{"compound": "Fe3Si", "space_group": "Fm-3m", "method": "HSE06", "remark": "doubtful: the run may have ended in a false, metastable or unconverged electronic or spin state", "lowest optical phonon at the zone centre (negative if imaginary) [cm⁻¹]": 211.2}
{"compound": "Au1 La2 Li1 O2 Se2", "space_group": "P-4m2, no. 115", "method": "MACE-MPA-0 (machine-learned potential)", "lowest optical phonon at the zone centre (negative if imaginary) [cm⁻¹]": 23.86}
{"compound": "ordered CaAs0.25P2.75", "space_group": "P1, no. 1", "system": "ε_biax = +2% in the (100) plane, all other strains zero", "method": "PBEsol", "lowest optical phonon at the zone centre (negative if imaginary) [cm⁻¹]": 48.15}
{"compound": "Al4N3P", "space_group": "P-43m", "system": "at 16 GPa", "method": "r²SCAN", "lowest optical phonon at the zone centre (negative if imaginary) [cm⁻¹]": 253.2}
{"compound": "tin tetrahydride", "space_group": "C2/c, no. 15", "system": "under 3 GPa", "method": "r2SCAN+D3(BJ)", "lowest optical phonon at the zone centre (negative if imaginary) [cm⁻¹]": 50.04}
{"compound": "chalcopyrite CuTlTe2", "method": "PET-MAD-S 1.6 (machine-learned potential)", "lowest optical phonon at the zone centre (negative if imaginary) [cm⁻¹]": 44.46}
{"compound": "Cu5 Sn1", "space_group": "C2/m, no. 12", "system": "at the lattice parameters of Pt5Sn", "method": "PBEsol", "lowest optical phonon at the zone centre (negative if imaginary) [cm⁻¹]": 22.35}
{"compound": "BaCa4Cd", "space_group": "P4/mmm", "system": "+3% biaxial strain in the (001) plane", "method": "PET-OMAD-S (machine-learned potential)", "lowest optical phonon at the zone centre (negative if imaginary) [cm⁻¹]": 39.14}
{"compound": "copper indium oxide", "space_group": "R-3m, no. 166", "system": "at the lattice parameters of CuTlO2", "method": "r²SCAN", "lowest optical phonon at the zone centre (negative if imaginary) [cm⁻¹]": 121.5}
{"compound": "Br1 Te1 Y1", "space_group": "Pmmn, no. 59", "method": "HSE06+D3", "lowest optical phonon at the zone centre (negative if imaginary) [cm⁻¹]": 47.81}
{"compound": "Cd5 Pt1", "space_group": "Cmmm, no. 65", "system": "at the lattice parameters of PtAu5", "method": "SevenNet-l3i5 (machine-learned potential)", "lowest optical phonon at the zone centre (negative if imaginary) [cm⁻¹]": 83.82}
{"compound": "C1 Si1 Sn1 Zr1", "space_group": "P3m1, no. 156", "method": "HISS", "lowest optical phonon at the zone centre (negative if imaginary) [cm⁻¹]": -25.42}
{"compound": "Pt1 S6 Se2 Sn3", "space_group": "P3m1, no. 156", "system": "uniaxial strain ∥ [11-20]: -2.4%", "method": "r2SCAN+D3(BJ)", "lowest optical phonon at the zone centre (negative if imaginary) [cm⁻¹]": 15.09}
{"compound": "S2 Sc3", "space_group": "R-3m, no. 166", "system": "[11-20]–[0001] shear strain: +4.5%", "method": "PET-OMat-S (machine-learned potential)", "lowest optical phonon at the zone centre (negative if imaginary) [cm⁻¹]": 118.3}
{"compound": "O1 Zr4", "space_group": "Pm-3m, no. 221", "method": "HSE06", "lowest optical phonon at the zone centre (negative if imaginary) [cm⁻¹]": 163.4}
{"compound": "Mg6 Se1 Te5", "space_group": "R3, no. 146", "system": "under biaxial strain of +3% in the (10-10) plane", "method": "PBE0", "lowest optical phonon at the zone centre (negative if imaginary) [cm⁻¹]": 44.48}